Calculated properties

Formula & Case & Method & Remark & Marcus capture barrier (electron capture at charge +1) [eV] \\
\hline
monoclinic gallium(III) oxide & $\mathrm{Pt_{Ga}}$, Ga site, CN = 6 (O), d$_{avg}$ = 2.00 Å, M = 0 μB (q = +1), 1 μB (q = 0) & HSE06 & from an extrapolated curve; such barriers missed their lab check, and real ones can be far lower & 0.12 \\